Li12TaBi3O16 (lithium tantalum bismuth oxide) [#160]; r²SCAN; energy of mixing ΔE_mix (reference states: Li3BiO4 and Li3TaO4, both in space group I-43m): -0.122 meV/atom
La3PtCu intermetallic [#12], (010)-oriented surface, 8.1 Å slab; GGA-PBEsol; theoretical band-gap energy: 0.0 eV